First-principles data

Compound; System; Theory; Remark; Result
the aqueous cleavage of the Si-N bond of SiF3-N(SiH3)2 (a cluster model of silicon nitride) by H2SO4; 3 further explicit waters, etchant at 1 mol/L, its parts already together, associative path; ωB97M-V/SMD//B3LYP-D4; "this method missed its lab check; the change with temperature is unreliable; ωB97M-V's Si-N barriers are far below those from measured etch rates"; "Gibbs free energy barrier at 80 °C (largest rise from the reactants or any preceding minimum) 62.9 kJ/mol; log10 k (Eyring, per bond, k in s⁻¹, 80 °C, 1 M preassociated etchant) 3.6; Gibbs free energy barrier at 160 °C (largest rise from the reactants or any preceding minimum) 79.6 kJ/mol; log10 k (Eyring, per bond, k in s⁻¹, 160 °C, 1 M preassociated etchant) 3.4"
the aqueous cleavage of the Si-Si bond of SiH2(SiH3)-SiH3 (a cluster model of silicon) by water (helped by F⁻); 3 further explicit waters, etchant at 1 mol/L, direct path with no adduct; ωB97M-V/SMD//B3LYP-D4; "this method missed its lab check; the change with temperature is unreliable; rough, as its top isn't a saddle"; "Gibbs free energy barrier at 80 °C (largest rise from the reactants or any preceding minimum) 119.0 kJ/mol; lg(k/s⁻¹) per bond from Eyring theory at 80 °C and c(etchant) = 1 mol/L -4.7"
Hf-O hydrolysis step in acidic wet etching of HfO2 (modeled by the Hf(OH)3-OHf(OH)3 cluster) with aqueous H3O⁺; 1 further explicit water, etchant at 1 mol/L, hydrolysis; ωB97M-V/SMD//B3LYP-D4; "this method missed its lab check; the change with temperature is unreliable; the metal has fewer neighbors than in many solids, so may react far more easily than its film; the metal may hold too few waters; with so few waters the separated reactants lie too high, so the etchant seems too reactive; ωB97M-V's barriers on metals are below measured ones; forms with a further bridge, which can be much lower, were left out"; "Gibbs free energy barrier at 80 °C (largest rise from the reactants or any preceding minimum) 62.1 kJ/mol; lg(k/s⁻¹) per bond from Eyring theory at 80 °C and c(etchant) = 1 mol/L 3.7; Gibbs free energy barrier at 160 °C (largest rise from the reactants or any preceding minimum) 64.1 kJ/mol; lg(k/s⁻¹) per bond from Eyring theory at 160 °C and c(etchant) = 1 mol/L 5.2"
aqueous Si-Si bond oxidation with H2O2 as the oxidant in the SiH2(OH)-Si(SiH3)2GeH3 cluster used to model SiGe; reactants plus 3 explicit H2O, etchant conc. 1 M, multistep oxidative route; ωB97M-V/SMD//B3LYP-D4; "this method missed its lab check; the change with temperature is unreliable"; "Gibbs free energy barrier at 80 °C (largest rise from the reactants or any preceding minimum) 96.8 kJ/mol; lg(k/s⁻¹) per bond from Eyring theory at 80 °C and c(etchant) = 1 mol/L -1.4"
the aqueous cleavage of the Si-O bond of Si(OSiH3)2F-OSiH3 (a cluster model of SiO2) by HF with acetic acid; 3 further explicit waters, etchant at 1 mol/L, its parts already together, associative path; ωB97M-V/SMD//B3LYP-D4; "this method missed its lab check; the change with temperature is unreliable"; "Gibbs free energy barrier at 80 °C (largest rise from the reactants or any preceding minimum) 56.2 kJ/mol; log10 k (Eyring, per bond, k in s⁻¹, 80 °C, 1 M preassociated etchant) 4.6"
the aqueous cleavage of the Si-O bond of Si(OSiH3)(CH3)2-OSiH3 (a cluster model of a low-k organosilicate) by F⁻; 3 further explicit waters, etchant at 1 mol/L, direct path with no adduct; ωB97M-V/SMD//B3LYP-D4; "this method missed its lab check; the change with temperature is unreliable; a lower path may exist"; "Gibbs free energy barrier at 80 °C (largest rise from the reactants or any preceding minimum) 123.5 kJ/mol; lg(k/s⁻¹) per bond from Eyring theory at 80 °C and c(etchant) = 1 mol/L -5.4"
aqueous oxidation of the Si-Si bond of SiH3-SiH3 (a cluster model of silicon) by peracetic acid; single-step oxidation in 1 M etchant, 3 extra water molecules treated explicitly; ωB97M-V/SMD//B3LYP-D4; "this method missed its lab check; the change with temperature is unreliable"; "Gibbs free energy barrier at 80 °C (largest rise from the reactants or any preceding minimum) 126.3 kJ/mol; lg(k/s⁻¹) per bond from Eyring theory at 80 °C and c(etchant) = 1 mol/L -5.8"
aqueous oxidation of the Ge-Si bond of GeH2-Si on an edge of a ten-atom cage cut from silicon and capped with H, as on a (100) face, with Si elsewhere (a cluster model of SiGe) by HO2⁻; reactants plus 3 explicit H2O, etchant conc. 1 M, multistep oxidative route; ωB97M-V/SMD//B3LYP-D4; "this method missed its lab check; the change with temperature is unreliable; ωB97M-V's barriers for Ge and SiGe are far above those from measured etch rates"; "Gibbs free energy barrier at 80 °C (largest rise from the reactants or any preceding minimum) 65.5 kJ/mol; lg(k/s⁻¹) per bond from Eyring theory at 80 °C and c(etchant) = 1 mol/L 3.2"
the aqueous cleavage of the Si-Cl bond of Si(OSiH3)(OH)2-Cl (a cluster model of SiO2 with leftover Cl) by OH⁻; 3 further explicit waters, etchant at 1 mol/L, direct path with no adduct; ωB97M-V/SMD//B3LYP-D4; "this method missed its lab check; the change with temperature is unreliable"; "Gibbs free energy barrier at 80 °C (largest rise from the reactants or any preceding minimum) 46.3 kJ/mol; lg(k/s⁻¹) per bond from Eyring theory at 80 °C and c(etchant) = 1 mol/L 6.0"
OH⁻-mediated Si–N bond breaking in the Si(NHSiH3)(OH)2-NHSiH3 cluster model of silicon nitride in water; with 3 extra explicit water molecules and 1 M etchant, via an associative route; ωB97M-V/SMD//B3LYP-D4; "this method missed its lab check; the change with temperature is unreliable; ωB97M-V's Si-N barriers are far below those from measured etch rates"; "Gibbs free energy barrier at 80 °C (largest rise from the reactants or any preceding minimum) 66.1 kJ/mol; lg(k/s⁻¹) per bond from Eyring theory at 80 °C and c(etchant) = 1 mol/L 3.1"
cleavage of the Si–H bond in the SiGe cluster model SiH(GeH3)F–H by HF in aqueous solution; with 3 extra explicit water molecules and 1 M etchant, via an associative route; ωB97M-V/SMD//B3LYP-D4; "this method missed its lab check; the change with temperature is unreliable"; "Gibbs free energy barrier at 80 °C (largest rise from the reactants or any preceding minimum) 72.1 kJ/mol; lg(k/s⁻¹) per bond from Eyring theory at 80 °C and c(etchant) = 1 mol/L 2.2"
the aqueous cleavage of the Si-O bond of Si(OH)3-OH by acetic acid; 3 further explicit waters, etchant at 1 mol/L, associative path; ωB97M-V/SMD//B3LYP-D4; "this method missed its lab check; the change with temperature is unreliable"; "Gibbs free energy barrier at 80 °C (largest rise from the reactants or any preceding minimum) 80.0 kJ/mol; lg(k/s⁻¹) per bond from Eyring theory at 80 °C and c(etchant) = 1 mol/L 1.0"
Si–N bond cleavage in SiH(NH2)2-NHSiH3 (a cluster model of H-rich nitride or polysilazane) by HF2⁻ in aqueous solution; with 3 extra explicit water molecules and 1 M etchant, via an associative route; ωB97M-V/SMD//B3LYP-D4; "this method missed its lab check; the change with temperature is unreliable; probably overstates the barrier, as another protonated group would leave first; ωB97M-V's Si-N barriers are far below those from measured etch rates"; "Gibbs free energy barrier at 80 °C (largest rise from the reactants or any preceding minimum) 68.0 kJ/mol; lg(k/s⁻¹) per bond from Eyring theory at 80 °C and c(etchant) = 1 mol/L 2.8"
the aqueous cleavage of the Si-N bond of Si(OH)F2-NHSiH3 (a cluster model of silicon nitride) by F⁻; 3 further explicit waters, etchant at 1 mol/L, associative path; ωB97M-V/SMD//B3LYP-D4; "this method missed its lab check; the change with temperature is unreliable; ωB97M-V's Si-N barriers are far below those from measured etch rates"; "effective activation Gibbs energy at 80 °C (maximum rise above the lowest preceding minimum, reactants and off-path minima included) 61.2 kJ/mol; lg(k/s⁻¹) per bond from Eyring theory at 80 °C and c(etchant) = 1 mol/L 3.8"
wet chemical oxidation of the Si-Si bond of SiH2(SiH3)-SiH3 (Si cluster model) with aqueous H2SO5; +3 explicit H2O, [preassociated etchant] = 1 M, one-step oxidation; ωB97M-V/SMD//B3LYP-D4; "this method missed its lab check; the change with temperature is unreliable"; "Gibbs free energy barrier at 80 °C (largest rise from the reactants or any preceding minimum) 144.2 kJ/mol; log10 k (Eyring, per bond, k in s⁻¹, 80 °C, 1 M preassociated etchant) -8.5; Gibbs free energy barrier at 130 °C (largest rise from the reactants or any preceding minimum) 152.5 kJ/mol; log10 k (Eyring, per bond, k in s⁻¹, 130 °C, 1 M preassociated etchant) -6.8"
the aqueous cleavage of the Si-Si bond of SiH(OH)2-SiH3 (a cluster model of silicon) by OH⁻; 3 further explicit waters, etchant at 1 mol/L, associative path; ωB97M-V/SMD//B3LYP-D4; "this method missed its lab check; the change with temperature is unreliable"; "Gibbs free energy barrier at 80 °C (largest rise from the reactants or any preceding minimum) 39.6 kJ/mol; lg(k/s⁻¹) per bond from Eyring theory at 80 °C and c(etchant) = 1 mol/L 7.0"
HF2⁻-induced Si–Si bond breaking in water at SiH-Si underneath the dimer of the H-passivated Si9 cage mimicking Si(100); 3 extra explicit H2O, [etchant] = 1 M, direct route, no adduct; ωB97M-V/SMD//B3LYP-D4; "this method missed its lab check; the change with temperature is unreliable; a lower path may exist"; "Gibbs free energy barrier at 80 °C (largest rise from the reactants or any preceding minimum) 117.4 kJ/mol; lg(k/s⁻¹) per bond from Eyring theory at 80 °C and c(etchant) = 1 mol/L -4.5"
aqueous cleavage of the Hf-O bond of Hf(OH)3-OTi(OH)3 (a cluster model of doped or mixed HfO2) by HF with H3O⁺; explicit solvation by 3 extra waters, 1 molar etchant in preassociated form, bond from metal to entering group formed first; ωB97M-V/SMD//B3LYP-D4; "this method missed its lab check; the change with temperature is unreliable; rough, as its top isn't a saddle; the metal has fewer neighbors than in many solids, so may react far more easily than its film; the metal may hold too few waters; ωB97M-V's barriers on metals are below measured ones; forms with a further bridge, which can be much lower, were left out"; "Gibbs free energy barrier at 80 °C (largest rise from the reactants or any preceding minimum) 75.2 kJ/mol; log10 k (Eyring, per bond, k in s⁻¹, 80 °C, 1 M preassociated etchant) 1.7"
F⁻-induced Si–Sn bond scission in the SiGeSn model cluster SiF3-SnH3 in water; with 3 extra explicit water molecules and 1 M etchant, via an associative route; ωB97M-V/SMD//B3LYP-D4; "this method missed its lab check; the change with temperature is unreliable; rough, as its top isn't a saddle"; "Gibbs free energy barrier at 80 °C (largest rise from the reactants or any preceding minimum) 37.9 kJ/mol; lg(k/s⁻¹) per bond from Eyring theory at 80 °C and c(etchant) = 1 mol/L 7.3"
the aqueous oxidation of the Si-H bond of Si(SiH3)2F-H (a cluster model of silicon) by H2O2; 3 further explicit waters, etchant at 1 mol/L, multistep oxidation; ωB97M-V/SMD//B3LYP-D4; "this method missed its lab check; the change with temperature is unreliable"; "Gibbs free energy barrier at 80 °C (largest rise from the reactants or any preceding minimum) 115.0 kJ/mol; lg(k/s⁻¹) per bond from Eyring theory at 80 °C and c(etchant) = 1 mol/L -4.1"
oxidation of Si(GeH3)3-H (a cluster analogue of SiGe) at its Si-H bond by ethaneperoxoic acid in aqueous media; single-step oxidation in 1 M etchant, 3 extra water molecules treated explicitly; ωB97M-V/SMD//B3LYP-D4; "this method missed its lab check; the change with temperature is unreliable; B3LYP-D4 and ωB97M-V disagree, so the saddle may be misplaced; probably too high, as this functional overestimates saddles with a long O-O bond"; "Gibbs free energy barrier at 80 °C (largest rise from the reactants or any preceding minimum) 151.0 kJ/mol; lg(k/s⁻¹) per bond from Eyring theory at 80 °C and c(etchant) = 1 mol/L -9.5"
aqueous-phase Si–F bond scission by water, assisted by HF, in a Si(OSiH3)2(OH)–F cluster representing fluorinated SiO2; with 3 extra explicit water molecules and 1 M etchant, via an associative route; ωB97M-V/SMD//B3LYP-D4; "this method missed its lab check; the change with temperature is unreliable"; "Gibbs free energy barrier at 80 °C (largest rise from the reactants or any preceding minimum) 88.0 kJ/mol; lg(k/s⁻¹) per bond from Eyring theory at 80 °C and c(etchant) = 1 mol/L -0.2"
attack of F⁻(aq) that cleaves the Y–O linkage in Y(OH)2(H2O)–OSi(OH)3 (a molecular model of yttrium silicate); with 3 extra explicit water molecules and 1 M etchant, route where the new group first attaches to the metal; ωB97M-V/SMD//B3LYP-D4; "this method missed its lab check; the change with temperature is unreliable; rough, as its top isn't a saddle; the metal has fewer neighbors than in many solids, so may react far more easily than its film; the metal may hold too few waters; ωB97M-V's barriers on metals are below measured ones; forms with a further bridge, which can be much lower, were left out"; "Gibbs free energy barrier at 80 °C (largest rise from the reactants or any preceding minimum) 42.5 kJ/mol; lg(k/s⁻¹) per bond from Eyring theory at 80 °C and c(etchant) = 1 mol/L 6.6"
the aqueous cleavage of the Si-N bond of SiF3-N(SiH3)2 (a cluster model of silicon nitride) by water (helped by HF); 3 further explicit waters, etchant at 1 mol/L, associative path; ωB97M-V/SMD//B3LYP-D4; "this method missed its lab check; the change with temperature is unreliable; a structure keeps a stray imaginary mode; ωB97M-V's Si-N barriers are far below those from measured etch rates"; "Gibbs free energy barrier at 80 °C (largest rise from the reactants or any preceding minimum) 71.7 kJ/mol; lg(k/s⁻¹) per bond from Eyring theory at 80 °C and c(etchant) = 1 mol/L 2.3"